With r2SCAN, we obtain for the Cr1 N2 Ti1 W2(110) surface (space group P4mm) (6.3 Å thin film) a surface energy of 2.35 J/m².